First-principles data

compound	system	functional	remark	energy of solution of N from HF and NH3, releasing H2O [eV per N]	Δ(E_vac,near − E_vac,far) on doping (faces near to and far from the dopants) [eV]
T-phase (P42/nmc) Hf0.5Zr0.5O2 (101) film with 6 layers of metal ions and vacuum on both sides	indexed on a 3.6 × 3.6 × 5.2 Å cell, Hf and Zr in alternate planes, bare, doped with 1 N for O and 1 F for O per 45 Å² cell, dopants in the second cation layer	PBEsol on r2SCAN+rVV10 geometries	not checked against measurements; the doped film is only metastable	1.450	-0.75